Computed values

AgRuLa2 (Amm2, No. 38) | r2SCAN | formation energy: -0.26 eV/atom
Ti2GaBiS6 (P2_1/m, No. 11) | r2SCAN | formation energy: -1.09 eV/atom
In6Au3Ca2 (P-62m, No. 189) | r2SCAN | formation energy: -0.49 eV/atom
Mn3PaSe6 (R3) | r2SCAN | formation energy: -1.05 eV/atom
SnAl2Y5 (I4/mcm, No. 140) | r2SCAN | formation energy: -0.54 eV/atom
Al3IrCa3Si2 (P-62m, No. 189) | r2SCAN | formation energy: -0.61 eV/atom
Sc3Hf2In3 (Immm) | r2SCAN | formation energy: -0.35 eV/atom
Y3Se2S2 (C2/m, No. 12) | r²SCAN+rVV10 | formation energy: -2.30 eV/atom